## monoclinic Be2HgZnTe4 (Cm)
HSE06 results
calculated density: 6.102 g/cc
mean nearest-neighbour (NN) spacing: 2.518 Å
unit-cell edge length a: 14.16 Å
b-axis lattice constant: 4.224 Å
unit-cell parameter c: 7.335 Å
cell angle beta (conventional cell): 99.83 °

## SiSn (Cm)
TASK results
theoretical smallest direct gap: 0.514 eV

## tetragonal IrAlCu2 (P4mm)
PBEsol results
direction-averaged ρλ: 13.19 10⁻¹⁶ Ω m²
basal-plane ρλ: 10.57 10⁻¹⁶ Ω m²
c-axis resistivity–mean free path product: 26.04 10⁻¹⁶ Ω m²
Voigt-Reuss-Hill Poisson ratio ν_VRH: 0.331

## cubic Pb2AlNbO6 (Fm-3m)
SevenNet-l3i5 (machine-learned potential) results
formation energy: -2.1 eV/atom

## orthorhombic TiRuAl (Cmcm)
r2SCAN results
theoretical band gap: 0.0 eV

## orthorhombic Ba3SSe2 (Immm)
PBEsol results
harmonic mean of the directional hole effective masses: 0.468 m_e
shear modulus (VRH average): 24.13 GPa
isotropic Young's modulus in the Voigt–Reuss–Hill (VRH) scheme: 60.75 GPa
Voigt-Reuss-Hill Poisson ratio ν_VRH: 0.259
longitudinal wave speed cL in a polycrystal: 3.898 km/s

## tetragonal Pt3Cu (I4/mmm)
r2SCAN results
300 K lattice-scattering resistivity in the basal plane: 21.35 μΩ·cm
c-axis resistivity due to electron-phonon scattering at 300 K: 32.90 μΩ·cm
EPC constant λ: 0.574
300 K electron mean free path: 5.015 nm

## monoclinic CdZn2SSe2 (Cm), +1% uniaxial strain along [100]
PBEsol results
remark: doubtful
average electronic part of the relative permittivity: 7.202
polarization-averaged long-wavelength refractive index: 2.684

## GaAl4As4Sb (Imm2)
vdW-DF3-opt1 results
theoretical smallest direct gap: 0.999 eV

## Na2TlNbO4 (I-42m), -3% biaxial strain in the (001) plane, other dimensions held
GAM results
total energy per atom referenced to zero strain: 13.06 meV per atom
avg. in-plane stress (+ = tension): -3.864 GPa

## orthorhombic K2NaLiSSe (Pmm2), +0.5% biaxial strain in the (100) plane
r2SCAN results
lowest zone-centre optic mode frequency (negative when imaginary): 76.30 cm^-1
average electronic part of the relative permittivity: 3.456
polarization-averaged long-wavelength refractive index: 1.859

## tetragonal Mg4GaSn (P4/mmm)
PET-MAD-S 1.6 (machine-learned potential) results
volume per atom: 24 Å³/atom

## monoclinic Nb9FeRu2 (C2/m)
HSE06 results
near-Fermi-level density of states (DOS, window half-width ≈ 0.4 eV): 0.467 states/eV per atom
maximum phonon frequency at Γ (simulation cell): 270.6 cm^-1

## tetragonal AgMg2GaO4 (I-42m)
PBEsol results
formation energy: -1.9 eV/atom

## ZrPdIn2 (P4/mmm)
PBEsol results
lowest zone-centre optic mode frequency (negative when imaginary): 102.3 cm^-1
300 K lattice-scattering resistivity in the basal plane: 14.59 μΩ·cm
c-axis resistivity due to electron-phonon scattering at 300 K: 14.15 μΩ·cm
EPC constant λ: 0.272
300 K electron mean free path: 10.71 nm

## 1T-HfS2 (P-3m1), +1.2% uniaxial strain along [1-100]
rev-vdW-DF2 results
volume per atom: 22 Å³/atom